| crystal | space group | system | functional | remark | CBM depth below vacuum [eV] |
|---|---|---|---|---|---|
| MgBeZnTe3 | P3m1 | (11-20) surface, 10.6 Å film | r2SCAN meta-GGA | - | 3.25 |
| alpha-dimagnesium tricarbide(001) slab | - | 3.7-Å-thick slab | DFT-LDA | - | 2.63 |
| CsRbY2Se4 | P-6m2 | (11-20) surface, 10.4 Å film | N12-SX | - | 1.66 |
| Rb2Na3Br5 | C2/m | (010) surface, 6.7 Å film | BEEF-vdW | - | 2.67 |
| ScInN2 | Pmma | (010) surface, 8.1 Å film | HSE06 hybrid DFT | - | 3.30 |
| SnPbTe2(11-20) slab | #160 | 8.8-Å-thick slab | DFT-LDA | - | 3.97 |
| In6TeS3Se2 | #8 | freestanding sheet, 1 ML | r2SCAN+D3(BJ) | doubtful | 4.30 |
| AuSrSbTe3(010) slab | #11 | 4.4-Å-thick slab | HSE12 | - | 3.88 |
| Hf4SSe6Te | #8 | freestanding sheet, 1 ML | HSE06+D3 | - | 4.77 |
| HgZn4S2Te3 | R3m | (11-20) surface, 4.1 Å film | HSE06 hybrid DFT | - | 3.03 |
| SrCoTeO5 | C2/c | (010) surface, 9.4 Å film | HSE06 hybrid DFT | - | 3.10 |
| BiCuBa(11-20) slab | #187 | 4.6-Å-thick slab | r2SCAN+SOC | - | 2.36 |